Calculated properties

HSE12s run on YbHg in Pm-3m finished: average DOS within approximately ±0.4 eV of the Fermi level = 0.444 states/eV per atom
LDA run on Sc3Si2 in P4/mbm, neutral Sc vacancy (4-fold site), 30-atom cell finished: average DOS within approximately ±0.4 eV of the Fermi level = 0.926 states/eV per atom
GGA-PBEsol run on HfZrZn4 in F-43m, neutral Zr vacancy, 24-atom cell finished: average DOS within approximately ±0.4 eV of the Fermi level = 0.754 states/eV per atom
GGA-PBEsol run on LaCu2Si2 in Fmmm finished: average DOS within approximately ±0.4 eV of the Fermi level = 0.274 states/eV per atom, polycrystalline shear modulus in the Voigt-Reuss-Hill approximation = 73.52 GPa, Young's modulus (Voigt–Reuss–Hill average) = 183.0 GPa, ν_H = 0.245, longitudinal wave velocity of the polycrystalline aggregate = 5.804 km s⁻¹, polycrystalline transverse sound velocity = 3.374 km s⁻¹
MS1 run on LiAgMn2TiSe6 in P312 finished: average DOS within approximately ±0.4 eV of the Fermi level = 0.319 states/eV per atom, spin polarization near the Fermi level = 91.02 %, highest spin magnetic moment among all atomic sites = 4.196 Bohr magnetons
r²SCAN+rVV10 run on CaYPd8B2 in P-31m finished: average DOS within approximately ±0.4 eV of the Fermi level = 0.279 states/eV per atom
HSE12s run on CaRu2Ga3 in Cmcm, Pd substituting for Ru, 1 in 8 finished: average DOS within approximately ±0.4 eV of the Fermi level = 0.392 states/eV per atom
r²SCAN+rVV10 run on TaNbCN in P3m1, Pb incorporated on the Ta sublattice (next to 6 C), 1 of 12 replaced finished: average DOS within approximately ±0.4 eV of the Fermi level = 0.350 states/eV per atom
HSE06 run on CuMnZrS4 in Imma, neutral vacancy on the Zr sublattice, 28-atom supercell finished: average DOS within approximately ±0.4 eV of the Fermi level = 0.248 states/eV per atom, spin polarization near the Fermi level = 92.07 %, net spin magnetisation per cell = 12 Bohr magnetons, highest spin magnetic moment among all atomic sites = 3.886 Bohr magnetons
HSE06 run on CaRh2GaGe in I4mm, Zn incorporated on the Ga sublattice, 1 of 5 replaced finished: average DOS within approximately ±0.4 eV of the Fermi level = 0.332 states/eV per atom
GGA-PBEsol run on Nb3AsTe3 in P63/m finished: average DOS within approximately ±0.4 eV of the Fermi level = 0.436 states/eV per atom
mBEEF run on Au8Zn2Sn in C2/m finished: average DOS within approximately ±0.4 eV of the Fermi level = 0.255 states/eV per atom
GGA-PBEsol run on MoWCoNi4Cu in I4mm finished: average DOS within approximately ±0.4 eV of the Fermi level = 1.475 states/eV per atom, spin polarization near the Fermi level = 12.28 %, highest spin magnetic moment among all atomic sites = 0.873 Bohr magnetons, energy relative to the composition-weighted average of W2CoNi4Cu and Mo2CoNi4Cu in their P4/mmm forms = -2.265 meV/atom
LDA run on HfZrN2 in P-6m2, C substituting for N, 25% C finished: average DOS within approximately ±0.4 eV of the Fermi level = 0.264 states/eV per atom
HSE06 run on Rh3Ga5 in P-1, Cd incorporated on the Ga sublattice (site 3 of 5), 1 of 20 replaced finished: average DOS within approximately ±0.4 eV of the Fermi level = 0.173 states/eV per atom
WC run on Sc6AlGaO in F-43m finished: average DOS within approximately ±0.4 eV of the Fermi level = 0.966 states/eV per atom, energy relative to the composition-weighted average of Sc6Ga2O and Sc6Al2O in their Fm-3m forms = 1.087 meV/atom
HSE06 run on Ti4RuAlN2 in P-6m2, Ir substituting for Ru, 1 in 4 finished: average DOS within approximately ±0.4 eV of the Fermi level = 0.415 states/eV per atom
rev-vdW-DF2 run on Ag4Cu3 in R-3m finished: average DOS within approximately ±0.4 eV of the Fermi level = 0.280 states/eV per atom
r²SCAN+SOC run on LaPdAgSn2 in P4/nmm, neutral H interstitial, 30-atom cell finished: average DOS within approximately ±0.4 eV of the Fermi level = 0.382 states/eV per atom
r²SCAN run on MgNi4Ga3 in R-3m, Al incorporated on the Ga sublattice (8-fold site), 1 of 12 replaced finished: average DOS within approximately ±0.4 eV of the Fermi level = 0.470 states/eV per atom
r²SCAN run on Sc4Ru2NiGa in R-3m, Ti substituting for Sc (next to 3 Ga, 1 Ni, 4 Ru and 6 Sc), 1 in 16 finished: average DOS within approximately ±0.4 eV of the Fermi level = 0.494 states/eV per atom
HSE12s run on V2RhGa in I4/mmm finished: average DOS within approximately ±0.4 eV of the Fermi level = 0.409 states/eV per atom
GGA-PBEsol run on TiPtCo2 in P21/m finished: average DOS within approximately ±0.4 eV of the Fermi level = 1.022 states/eV per atom, spin polarization near the Fermi level = -35.06 %, highest spin magnetic moment among all atomic sites = 1.063 Bohr magnetons
HSE12 run on SrPd2In in P63/mmc, neutral Ar interstitial, 32-atom cell finished: average DOS within approximately ±0.4 eV of the Fermi level = 0.349 states/eV per atom
BEEF-vdW run on La2Cu3GaGe4 in P-4m2 finished: average DOS within approximately ±0.4 eV of the Fermi level = 0.285 states/eV per atom
r²SCAN+SOC run on Ba3Zn3Ga in P-1, K incorporated on the Ba sublattice (7-fold site), 1 of 12 replaced finished: average DOS within approximately ±0.4 eV of the Fermi level = 0.751 states/eV per atom
v2-sregTM run on ScZnVO4 in Imma, neutral Sc-on-Zn antisite, 28-atom supercell finished: average DOS within approximately ±0.4 eV of the Fermi level = 0.212 states/eV per atom, spin polarization near the Fermi level = 99.23 %, net spin magnetisation per cell = 8.99 Bohr magnetons, highest spin magnetic moment among all atomic sites = 1.964 Bohr magnetons
GGA-PBEsol run on RuCo4Cu9 in P-6m2, Ag substituting for Cu (site 4 of 5), 11.1% Ag finished: average DOS within approximately ±0.4 eV of the Fermi level = 0.858 states/eV per atom, spin polarization near the Fermi level = -47.46 %, net spin magnetisation per cell = 6.325 Bohr magnetons, highest spin magnetic moment among all atomic sites = 1.660 Bohr magnetons
GGA-PBEsol run on Sc2RhGa8 in Cmmm, neutral vacancy on the Ga sublattice (site 3 of 3), 33-atom supercell finished: average DOS within approximately ±0.4 eV of the Fermi level = 0.356 states/eV per atom
optB88-vdW run on In2SnBi2 in C2/m (remark: doubtful) finished: average DOS within approximately ±0.4 eV of the Fermi level = 0.457 states/eV per atom
HSE06 run on Au3Sn2Bi in P21/m finished: average DOS within approximately ±0.4 eV of the Fermi level = 0.363 states/eV per atom
r²SCAN run on Ba2CaAu in R3m, Rb substituting for Ba (12-fold site), 12.5% Rb finished: average DOS within approximately ±0.4 eV of the Fermi level = 1.029 states/eV per atom